Computed values

* p(2×1)-O/Mo(110) (0.5 ML, threefold hollow), surface Mo atom (bonded to O and 10 Mo, and to O of the adsorbate; 1.1 Å below the adsorbate-free surface's top heavy atom) beside reacted 2,2,6,6-tetramethyl-3,5-heptanedione (enol) (split into C11H19O2 (on Mo) and H (on O)), coverage 0.55 per nm²: PBEsol ΔSCF on r2SCAN+rVV10 geometries (remark: its lab check passed, but had no case like this; other products may be lower) E_B(Mo 3d5/2) (E_F = 0, calibrated to one experimental line) 228.09 eV, ΔE_B(Mo 3d5/2) relative to the substrate line 0.19 eV